Simulation summary

In4P3N [P-43m], +1.6% biaxial strain in the (001) plane
functional: GFN1-xTB (tight binding)
mean atomic volume: 24.5 Å3/atom